Simulation summary

Au6Zn in R-3m by DFT (r2SCAN) => wavelength (dip in reflectance) 420 nm, reflectance (dip in reflectance) 36 %
Ba4CrNb3O12 in Im-3m, cubic by r²SCAN+U => wavelength (dip in reflectance) 750 nm, reflectance (dip in reflectance) 2 %
ZrSiP2 in Pm, monoclinic by DFT (r2SCAN) => wavelength (dip in reflectance) 620 nm, reflectance (dip in reflectance) 45 %
MgGa4Al in P6/mmm by DFT (r2SCAN) => wavelength (dip in reflectance) 450 nm, reflectance (dip in reflectance) 85 %
Ni2GaAl3 in P-4m2 by DFT (r2SCAN) => wavelength (dip in reflectance) 470 nm, reflectance (dip in reflectance) 36 %
Sr2CuAuAl4 in Amm2 by DFT (r2SCAN) => wavelength (dip in reflectance) 670 nm, reflectance (dip in reflectance) 48 %
TlCuScSe3 in P2_1/m, monoclinic by r²SCAN+rVV10 => wavelength (dip in reflectance) 420 nm, reflectance (dip in reflectance) 29 %
Sc6Sn2ON in Fm-3m, cubic by DFT (r2SCAN) => wavelength (dip in reflectance) 600 nm, reflectance (dip in reflectance) 28 %
Eu2Cu6P5 in I4/mmm, tetragonal by DFT (r2SCAN) => wavelength (dip in reflectance) 720 nm, reflectance (dip in reflectance) 36 %
Sr2RuZn6 in P-3m1 by DFT (r2SCAN) => wavelength (dip in reflectance) 400 nm, reflectance (dip in reflectance) 58 %
La4InGa2 in R-3m by DFT (r2SCAN) => wavelength (dip in reflectance) 580 nm, reflectance (dip in reflectance) 54 %
NbW2Cr in F-43m by DFT (r2SCAN) => wavelength (dip in reflectance) 610 nm, reflectance (dip in reflectance) 55 %
Ag2ZnGa8 in C2/m, monoclinic by DFT (r2SCAN) => wavelength (dip in reflectance) 540 nm, reflectance (dip in reflectance) 73 %
hafnium ditelluride (HfTe2) in P6_3mc, hexagonal by r²SCAN+rVV10 => wavelength (dip in reflectance) 440 nm, reflectance (dip in reflectance) 22 %
Ti4Mn3Cu in Pmmm, orthorhombic by DFT (r2SCAN) => wavelength (dip in reflectance) 460 nm, reflectance (dip in reflectance) 41 %
Sr2PdH6 in I4/mmm, tetragonal by DFT (r2SCAN) => wavelength (dip in reflectance) 390 nm, reflectance (dip in reflectance) 9 %
Ca3CuIn3Ge2 in P-62m by DFT (r2SCAN) => wavelength (dip in reflectance) 700 nm, reflectance (dip in reflectance) 52 %
YMn4Ga4Al4 in I4/mmm by DFT (r2SCAN) => wavelength (dip in reflectance) 550 nm, reflectance (dip in reflectance) 47 %
Ba2PtCuZn6 in R-3m, rhombohedral by DFT (r2SCAN) => wavelength (dip in reflectance) 440 nm, reflectance (dip in reflectance) 43 %
Ni2ZnIn2 in Immm by DFT (r2SCAN) => wavelength (dip in reflectance) 460 nm, reflectance (dip in reflectance) 46 %
YScMgAg in F-43m, cubic by DFT (r2SCAN) => wavelength (dip in reflectance) 520 nm, reflectance (dip in reflectance) 37 %
Ca4InSnP2 in Amm2, orthorhombic by r²SCAN+rVV10 => wavelength (dip in reflectance) 610 nm, reflectance (dip in reflectance) 39 %
GdYbCd2 in Fm-3m, cubic by DFT (r2SCAN) => wavelength (dip in reflectance) 400 nm, reflectance (dip in reflectance) 43 %
Sr7Sn3N2 in Cmmm, orthorhombic by DFT (r2SCAN) => wavelength (dip in reflectance) 700 nm, reflectance (dip in reflectance) 35 %
Ti4InC2Bi in P-6m2, hexagonal by DFT (r2SCAN) => wavelength (dip in reflectance) 460 nm, reflectance (dip in reflectance) 41 %
Ba2CaPtO6 in Fm-3m, cubic by DFT (r2SCAN) => wavelength (dip in reflectance) 500 nm, reflectance (dip in reflectance) 3 %
Mg2Sb in I4/mmm, tetragonal by DFT (r2SCAN) => wavelength (dip in reflectance) 500 nm, reflectance (dip in reflectance) 46 %
Ca2Ga3Si in Cm, monoclinic by DFT (r2SCAN) => wavelength (dip in reflectance) 570 nm, reflectance (dip in reflectance) 47 %
Mg2NiIrGe2 in Ibam by DFT (r2SCAN) => wavelength (dip in reflectance) 430 nm, reflectance (dip in reflectance) 33 %
Ca2Au3In6 in P-62m by DFT (r2SCAN) => wavelength (dip in reflectance) 620 nm, reflectance (dip in reflectance) 58 %
Nb2Ge in Pnma, orthorhombic by DFT (r2SCAN) => wavelength (dip in reflectance) 410 nm, reflectance (dip in reflectance) 49 %
InSn2Bi in Fm-3m, cubic by r²SCAN+rVV10 => wavelength (dip in reflectance) 620 nm, reflectance (dip in reflectance) 78 %